Ti6O in P-31m, -1.2% biaxial strain in the (11-20) plane by GGA-PBEsol → theoretical bandgap energy 0.00 eV
InAlPSb in P21/m by GGA-PBEsol → atomic volume 22.1 Å3/atom
trigonal Ni2Cu in P-3m1 by revTPSS → theoretical bandgap energy 0.00 eV
orthorhombic Mo2Ag3Co3 in Amm2, uniaxially strained by +1.5% along [010] by GGA-PBEsol → magnetization M 0.04 μB per atom
tetragonal TaNiCo2 in P4/mmm by PET-OMat-S (machine-learned potential) → compression modulus 221 GPa
trigonal Fe9Al2Pt in P-3m1 by GGA-PBEsol → magnetization M 1.66 μB per atom
triclinic C4Br4S3 in P-1 by HISS+SOC → CBM effective mass 1.61 m₀
BaSr2Ag4 in Immm by PET-OMat-S (machine-learned potential) → shear modulus (VRH average) 14.37 GPa, Hill-averaged Young's modulus 36.96 GPa, Poisson's ratio (Voigt–Reuss–Hill average) 0.286, polycrystalline longitudinal elastic wave velocity v_l 2.933 km s⁻¹, v_t (polycrystal) 1.606 km s⁻¹, Debye temperature Θ_D from the average sound velocity 168.5 K